crystal & symmetry & method & result & expt. \\
\hline
Al2 Mo1 & Cmmm & HSE06 & calculated VBM–CBM gap 0.00 eV & Al2 Mo1 (phase not stated): band gap 0 eV (metallic, no gap) \\
Al3 Pt4 W1 & P4/mmm & LDA & calculated VBM–CBM gap 0.00 eV & - \\
Au2 Ge1 O3 & Cc & MACE-MPA-0+D3(BJ) (machine-learned potential) & cell volume per atom 15.4 Å3/atom & - \\
Ti2NbTa3N6 & R3 & PBEsol & lowest optical phonon frequency at Γ (imaginary shown as negative) 150.0 cm-1; phonon-limited basal-plane resistivity at 300 K 17.13 μΩ cm; phonon-limited resistivity along the c axis at 300 K 34.67 μΩ cm; electron-phonon coupling parameter 0.348; conduction-electron mean free path at 300 K 6.481 nm & - \\